Simulation summary

Within HSE, the (10-10) surface of Rb2NaP (space group P63/mmc) (4.6 Å film) (remark: doubtful: it includes the strain energy of another functional's geometry) is found to have a γ_surf of 0.16 J m⁻².
The (110) surface of Zr2AuAg (space group P4mm) (4.9 Å film) was studied in HSE (remark: doubtful: it includes the strain energy of another functional's geometry), where its γ_surf equals 1.56 J m⁻².
The (001) surface of CaCo4In6 (space group I-42m) (9.5 Å film) was studied in HSE (remark: doubtful: it includes the strain energy of another functional's geometry), where its γ_surf equals 1.08 J m⁻².
Within MACE-MPA-0 (machine-learned potential), the (100) surface plane of V3Ru5 (space group Pbam) (thickness t = 5.2 Å) is found to have a γ_surf of 2.66 J m⁻².
The (010) surface plane of Y3Sc7 (space group C2/m) (thickness t = 9.4 Å) was studied in HISS (remark: doubtful: it includes the strain energy of another functional's geometry), where its γ_surf equals 1.06 J m⁻².
Within HSE, the (100) surface plane of Hf4AlP (space group I422) (thickness t = 13.1 Å) (remark: doubtful: it includes the strain energy of another functional's geometry) is found to have a γ_surf of 2.52 J m⁻².
The (001) surface plane of Pt5Ni7 (space group C2/m) (thickness t = 11.0 Å) was studied in HISS (remark: doubtful: it includes the strain energy of another functional's geometry), where its γ_surf equals 1.89 J m⁻².
The (100) surface plane of ScAgAs2 (space group P4/nmm) (thickness t = 9.6 Å) was studied in PET-OMat-S (machine-learned potential), where its γ_surf equals 1.00 J m⁻².
Within HISS, the (10-10) surface plane of Zr3FeAl3Si2 (space group P-62m) (thickness t = 22.8 Å) (remark: doubtful: it includes the strain energy of another functional's geometry) is found to have a γ_surf of 1.62 J m⁻².
The (010) surface plane of Sc2Pt4AlSi (space group Amm2) (thickness t = 3.5 Å) was studied in HSE (remark: doubtful: it includes the strain energy of another functional's geometry), where its γ_surf equals 1.75 J m⁻².
Within vdW-DF, the (100) surface plane of ScNi2P2 (space group I4/mmm) (thickness t = 7.4 Å) (remark: doubtful: it includes the strain energy of another functional's geometry) is found to have a γ_surf of 1.49 J m⁻².
The (100) surface plane of Ta5Mo2 (space group I4/mmm) (thickness t = 8.1 Å) was studied in GGA-PBEsol, where its γ_surf equals 3.22 J m⁻².
The (001) surface plane of Nb2Cu (space group P4/nmm) (thickness t = 9.0 Å) was studied in N12 (remark: doubtful: it includes the strain energy of another functional's geometry), where its γ_surf equals 3.04 J m⁻².
The (001) surface of Ca4Mg (space group P-421c) (11.5 Å film) was studied in GGA-PBEsol, where its γ_surf equals 0.63 J m⁻².
The (110) surface plane of Mg2Cr2O7 (space group C2/m) (thickness t = 9.9 Å) was studied in r2SCAN+rVV10, where its γ_surf equals 0.76 J m⁻².
Within GGA-PBEsol, the (010) surface plane of CdHg4S5 (space group Cm) (thickness t = 8.3 Å) is found to have a γ_surf of 0.26 J m⁻².
Within PET-OMat-S (machine-learned potential), the (100) surface plane of CoNi3 (space group Imm2) (thickness t = 3.7 Å) is found to have a γ_surf of 2.43 J m⁻².
The (001) surface of Pt2Ni5 (space group C2/m) (11.3 Å film) was studied in SevenNet-l3i5 (machine-learned potential), where its γ_surf equals 2.40 J m⁻².
The (110) surface of MoRh2Zn (space group P4/mmm) (7.9 Å film) was studied in GGA-PBEsol, where its γ_surf equals 2.57 J m⁻².
The (10-11) surface plane of TiCo6Si6 (space group P6/mmm) (thickness t = 3.6 Å) was studied in MACE-MPA-0 (machine-learned potential), where its γ_surf equals 1.86 J m⁻².
Within vdW-DF3-opt2, the (100) surface plane of HfV2P (space group Cmcm) (thickness t = 8.3 Å) (remark: doubtful: it includes the strain energy of another functional's geometry) is found to have a γ_surf of 2.87 J m⁻².
Within PET-MAD-S 1.6 (machine-learned potential), the (001) surface plane of VMo2 (space group C2/m) (thickness t = 4.4 Å) is found to have a γ_surf of 2.94 J m⁻².
Within EAM (force field), the (010) surface of FePd3Cu (space group Cmcm) (8.9 Å film) is found to have a γ_surf of 1.69 J m⁻².
The (001) surface of MnCoPt2Ni2 (space group P2/m) (6.3 Å film) was studied in HSE (remark: doubtful: it includes the strain energy of another functional's geometry), where its γ_surf equals 1.25 J m⁻².